{"compound": "gaseous Pd(MeCp)2", "method": "PBE0-D3(BJ)", "remark": "a ground state's spin is unsure", "smallest Pd-C interatomic distance, central atom to ligand [Å]": 2.358, "longest Pd–C distance from central atom to ligand [Å]": 2.370, "intrinsic atomic orbital (IAO) charge of the central Pd atom [e]": 0.82, "atoms-in-molecules (AIM) charge of the central Pd atom [e]": 0.50}